With LAK on r²SCAN geometries, we obtain for ZnO (P63mc) with Ga on 2.08% of the Zn sites (8.8×10²⁰ cm⁻³) (periodic array of neutral dopants, at the undoped r2SCAN lattice, no spin-orbit coupling) (remark: not checked against measurements) a rigid-band EF − E_CBM of the pure host at equal electron concentration of 1.024 eV and a DOS at the Fermi level in the rigid-band approximation (undoped host, same electron density) of 1.7e+21 per eV per cm³.
With LAK on r²SCAN geometries, we obtain for Hf-substituted InGaZnO4 (R3m, 11.1% of the Zn sublattice, 1.4×10²¹ cm⁻³) (crystal with Ga and Zn in separate layers, periodic array of neutral dopants, at the undoped r2SCAN lattice, no spin-orbit coupling) (remark: not checked against measurements) a rigid-band EF − E_CBM of the pure host at equal electron concentration of 1.848 eV and a DOS at the Fermi level in the rigid-band approximation (undoped host, same electron density) of 3.1e+21 per eV per cm³.
Calculations on H-doped SnO2 (P42/mnm, 1.56% of O sites substituted, 8.6×10²⁰ cm⁻³) (periodic array of neutral dopants, at the undoped r2SCAN lattice, no spin-orbit coupling) with HSE06 on r²SCAN geometries (remark: not checked against measurements) yield a penetration of the Fermi level into the conduction band of the impurity-free host with as many electrons in a uniform positive background of 1.159 eV.
Calculations on the monoclinic β polymorph of Ga2O3 (C2/m) with Ga-site Zr doping (site fraction 8.33%, dopant density 3.2×10²¹/cm³) (periodic array of neutral dopants, site beside 6 O, at the undoped r2SCAN lattice, no spin-orbit coupling) with LAK on r²SCAN geometries (remark: not checked against measurements) yield a rigid-band EF − E_CBM of the pure host at equal electron concentration of 1.880 eV and a DOS at the Fermi level in the rigid-band approximation (undoped host, same electron density) of 3.6e+21 per eV per cm³.
Calculations on 3.0×10²¹ cm⁻³ As-doped SiC (polytype 4H, P63mc, Si-site dopant fraction 6.25%) (periodic array of neutral dopants, site beside 4 C (quasi-cubic), at the undoped r2SCAN lattice, site symmetry 3m, no spin-orbit coupling) with LAK on r²SCAN geometries (remark: not checked against measurements; another form is close in energy, and other methods may prefer it; the Fermi level is uncertain) yield an EF relative to the CB edge of 0.394 eV.
With HSE06 on r²SCAN geometries, we obtain for 3C-SiC (F-43m) with N on 3.12% of the C sites (1.5×10²¹ cm⁻³) (periodic array of neutral dopants, at the undoped r2SCAN lattice, no spin-orbit coupling) (remark: not checked against measurements) a rigid-band EF − E_CBM of the pure host at equal electron concentration of 0.658 eV and a DOS at the Fermi level in the rigid-band approximation (undoped host, same electron density) of 3.9e+21 per eV per cm³.
With HSE06 on r²SCAN geometries, we obtain for the monoclinic β polymorph of Ga2O3 (C2/m) with Ga-site Si doping (site fraction 4.17%, dopant density 1.6×10²¹/cm³) (periodic array of neutral dopants, site beside 4 O, at the undoped r2SCAN lattice, site symmetry m, no spin-orbit coupling) (remark: not checked against measurements) a penetration of the Fermi level into the conduction band of the impurity-free host with as many electrons in a uniform positive background of 1.434 eV.
With HSE06 on r²SCAN geometries, we obtain for Sn-doped GaN (P63mc, 6.25% of Ga sites substituted, 2.7×10²¹ cm⁻³) (periodic array of neutral dopants, at the undoped r2SCAN lattice, no spin-orbit coupling) (remark: not checked against measurements; the Fermi level is uncertain) an EF relative to the CB edge of 1.799 eV.